First-principles data

Formula & Symmetry & System & Method & Enthalpy of formation [eV atom⁻¹] \\
\hline
monoclinic Ca$_{16}$RuSi$_{7}$O$_{32}$ & Cm, No. 8 & - & r2SCAN0 & -3.22 \\
tetragonal NaRhBi & P4/nmm, No. 129 & - & DFT (r2SCAN) & -0.29 \\
cubic LiMgPdGa & F$\bar{4}$3m, No. 216 & - & r2SCAN+rVV10 & -0.39 \\
orthorhombic Mn$_{2}$Co$_{3}$Ga & Cmmm, No. 65 & - & DFT (r2SCAN) & -0.17 \\
Rh18Zn10GeB8 & P4/mbm & - & DFT (r2SCAN) & -0.48 \\
monoclinic Ag$_{2}$MgGeS$_{4}$ & Pc, No. 7 & - & DFT (r2SCAN) & -0.66 \\
Mg4TiN4 & Cmcm & - & DFT (r2SCAN) & -1.08 \\
Gd2VO4(AsO4) & I-4m2 & - & DFT (r2SCAN) & -2.91 \\
rhombohedral Ta$_{8}$Al & R$\bar{3}$, No. 148 & - & DFT (r2SCAN) & -0.03 \\
triclinic Ge$_{2}$TcSi$_{21}$O$_{48}$ & P1, No. 1 & - & DFT (r2SCAN) & -2.81 \\
monoclinic Cs$_{3}$ScSe$_{3}$ & C2/m, No. 12 & - & DFT (r2SCAN) & -1.66 \\
hexagonal Bi$_{2}$Ta$_{6}$O$_{19}$ & P6$_{3}$/mcm, No. 193 & - & DFT (r2SCAN) & -2.65 \\
kesterite Cu$_{2}$ZnSiTe$_{4}$ & - & - & DFT (r2SCAN) & -0.23 \\
hexagonal UPt$_{2}$Ga & P6$_{3}$/mmc, No. 194 & - & DFT (r2SCAN) & -0.89 \\
monoclinic Pd$_{6}$Zn$_{3}$In & P2$_{1}$/m, No. 11 & - & DFT (r2SCAN) & -0.55 \\
monoclinic Ir$_{8}$Ge$_{8}$Cl & Cm, No. 8 & no spin & DFT (r2SCAN) & -0.13 \\